Computed values

* NaAgTlAlS4 (I-4): HSEsol calculated band gap 2.12 eV
* stannite Cu2ZnSiS4: HSE06 calculated min. direct gap 2.560 eV [experiment: Cu2ZnSiS4 (wurtz-stannite, Pmn21): smallest direct gap = 3.32 eV (300 K)]
* BaSiF (R-3m): HSE06 calculated min. direct gap 0.520 eV
* Ta2MoO8 (Cmm2), +2.25% [010]/[001] shear strain: r2SCAN (remark: doubtful: the cells may differ in a second way, such as a distortion that only some of them made, so their differences needn't come from the stated change) calculated band gap 1.58 eV
* CuAlS2 (R3m): AM05 formation energy -0.64 eV/atom
* Sr2Mn2CP2 (C2/m): PBEsol mean atomic volume 17.3 Å³/atom
* SnSiTe3 (P-31m), (0001) in-plane biaxial strain of -1.5%: HSE06 calculated band gap 0.00 eV
* FeCoNi6 (Cmcm), (010) in-plane biaxial strain of +0.5%: r2SCAN density of states within about 0.4 eV of the Fermi energy 0.859 states/eV per atom, spin polarization ratio near the Fermi energy -68.76 %, largest atomic spin magnetic moment 3.195 μ_B, strain-induced change in total energy 0.517 meV atom⁻¹, average in-plane stress (tensile positive) 1.345 GPa